Calculated properties

DFT (PBEsol) gives In4NP3 (Cm) a cell volume per atom of 23 A^3/atom.
PET-OMat-S (machine-learned potential) gives Ca4Cd4SiGe3 (#107) a polycrystalline transverse sound velocity of 2.377 km s⁻¹ and a Debye temperature ΘD from the average sound velocity of 271.8 K.